Computed values

crystal & symmetry & case & theory & remark & result \\
\hline
bare monoclinic HfO2(-111) & - & one impact of a neutral 50 eV Ar atom, incident at 30° from the normal, on a line that passes 1.97 Å from O 1.0 Å below the top and 0.48 Å from Hf 1.5 Å below the top, slab at 0 K, depths below the host's highest atom, negative above it & r2SCAN molecular dynamics & one trajectory, not a mean & ΔPE at 362.6 fs 9.41 eV \\
ruthenium aluminide & Pm-3m & vacancy-mediated Cr diffusion, replacing aluminum, with an aluminum-site vacancy as its partner & DFT (r2SCAN) & not checked against measurements; activation energies built on it missed their lab check & activation energy for migration in three dimensions 3.70 eV; maximum saddle-point energy of the dopant-moving jumps, with the lowest dopant–vacancy pair as zero 3.70 eV \\
amorphous 10:1:1 indium-gallium-zinc oxide & - & O atom (bonded to 4 In; 3.37 Å from the defect) (the lower in coupling of 2 such) at an O vacancy (charge +2; the missing O was bonded to 2 In and 1 Zn; nearest metals In at 2.4 Å, Zn at 2.5 Å, In at 2.6 Å, In at 3.3 Å and In at 3.6 Å) & LAK on r2SCAN geometries & such values missed their lab check; a learned potential made the glass; the structure isn't a minimum in HSE06; includes a lasting rearrangement of the glass; the sign means little, as η is near 1 & ¹⁷O quadrupole coupling constant (C_Q) 1.58 MHz \\
one vanadium atom on free-standing monolayer 1H-WSe2 with oxygen in place of one selenium of the upper face & - & - & HSE06+rVV10 on r2SCAN+rVV10 geometries & not checked against measurements; the path crosses beside the opening; from below, a trap on the path costs more to leave; assumes that the spin changes freely & penetration barrier from above, relative to the landing site 2.08 eV; E_a for penetration of the sheet from below, from the landing site 1.60 eV \\